Simulation summary

* zinc-blende GaN [F-43m], -1.6% biaxial strain in the (001) plane: PBEsol on HSE06 bands with spin–orbit coupling μn (directional avg., T = 300 K) 2033 cm2/V·s, electron mobility μn (avg. in strained plane, T = 300 K) 2044 cm2/V·s, electron mobility perpendicular to the strained plane at 300 K 2009 cm2/V·s, isotropically averaged hole mobility (T = 300 K) 139.6 cm2/V·s, average hole drift mobility in the plane of strain at 300 K 150.4 cm2/V·s, mobility of holes along the normal to the strained plane at T = 300 K 117.9 cm2/V·s [observed: GaN (zincblende, F-43m): hole mobility = 350 cm²/(V s) (300 K, p-type, acceptor concentration 1e13 cm-3); unstrained GaN (β, F-43m): electron mobility = 760 cm²/(V s) (300 K, Hall mobility, relatively pure samples)]
* Al2GaAs3 [R3]: LMBJ electron effective mass m* 0.16 m_0
* MgInGa4S8 [F-43m]: HSE12s density of electronic states g(E) within roughly 0.4 eV on either side of the Fermi level 0.162 states/eV per atom
* MoPt2 [Immm]: PET-OMAD-S (machine-learned potential) lowest zone-centre optic mode frequency (negative when imaginary) 106.7 cm-1
* TaNiGa [I4mm]: DFT (LDA) average volume per atom 13 A^3/atom
* Sn4Ge3Pb3 [R3m]: vdW-DF3-opt1 (remark: doubtful: it includes the strain energy of another functional's geometry) formation energy from the elements 0.2 eV atom⁻¹
* Mg2AuAg [Fm-3m], Fm-3m starting geometry: DFT-r2SCAN unit-cell parameter a 6.560 Å, mass per unit volume 8.316 g/cm3, mean nearest-neighbour (NN) spacing 2.841 Å, minimum distance from Au to any other atom 2.841 Å
* La2RhNi2 [Immm]: DFT-PBEsol (remark: without LO-TO splitting) highest-frequency Γ mode without LO–TO splitting 229 cm-1